DFT results

Task: estimate the r2SCAN meta-GGA result for triclinic Rb₄Bi₃SbF₁₆ in P1, no. 1 (spin-unpolarized).
Answer: density 5.78 g/cm³ and cohesive energy 3.85 eV/atom

Q: What does r2SCAN meta-GGA give for spinel magnesium gallate in Fd-3m, no. 227 (temperature: 300)?
A: The lattice thermal conductivity along c at 300 K by the Boltzmann equation in r2SCAN is 22.45 W/(m K).
In the lab, it shows a thermal conductivity of 16.26 W/(m K) (spinel, single crystal, 298 K).

Task: estimate the HSE06 hybrid DFT result for CdBeSe2 in I-42d.
Answer: net magnetic moment 0.00 μB/atom

Q: What does r2SCAN meta-GGA give for a (100)-oriented pyrite-type platinum diarsenide surface?
A: The ionization energy is 5.26 eV.